Simulation summary

Formula; Space group; Theory; Atomic volume [A^3/atom]
cubic Ru2HfGe; Fm-3m; DFT (r2SCAN); 15.0